First-principles data

Q: What does r²SCAN give for hexagonal Mg12Pt7Sr2 (#174) (metal: Mg)?
A: The reductive stability limit versus magnesium metal is 0.12 V, the Mg capacity of the first reduction step is 146 mAh/g, the oxidative stability limit versus magnesium is 0.18 V and the theoretical Mg capacity of the first oxidation plateau is 102 mAh/g.